Computed values

wurtzite AlP in P63mc was studied in CHGNet 0.3.0 (machine-learned potential), where its shear modulus (Hill average) equals 8.51 GPa, its Young's modulus (Hill average) equals 24.69 GPa, its elastic constant C11 equals 96.17 GPa, its elastic constant C12 equals 83.77 GPa, its elastic constant C13 equals 70.46 GPa and its elastic constant C33 equals 99.18 GPa.

AsHg$_2$I in R$\bar{3}$m was studied in PET-MAD-S 1.6 (machine-learned potential), where its shear modulus (Hill average) equals 5.64 GPa, its Young's modulus (Hill average) equals 16.22 GPa, its elastic constant C11 equals 52.40 GPa, its elastic constant C12 equals 39.54 GPa, its elastic constant C13 equals 33.37 GPa and its elastic constant C33 equals 67.93 GPa.

zinc blende GeSi in F$\bar{4}$3m was studied in AM05, where its shear modulus (Hill average) equals 56.84 GPa, its Young's modulus (Hill average) equals 137.8 GPa and its energy relative to the R-3m structure equals 6.74 meV/atom.

Mg$_4$N in Pm$\bar{3}$m was studied in SevenNet-l3i5 (machine-learned potential), where its shear modulus (Hill average) equals 31.60 GPa, its Young's modulus (Hill average) equals 81.98 GPa, its elastic constant C11 equals 113.7 GPa, its elastic constant C12 equals 44.25 GPa and its elastic constant C44 equals 29.66 GPa.